With r2SCAN+rVV10, we obtain for the reaction Mo(PhEt)2 → C16H19Mo* + H* (by C-H scission; Mo(PhEt)2 = bis(ethylbenzene)molybdenum) on amorphous WO3 with an OH density of 4.1 nm⁻², as a model of native W oxide (1.46 nm² periodic slab model) (remark: one patch of a glass that a learned potential made) a lower bound on the imaginary frequency of the transition state of 355 cm^-1.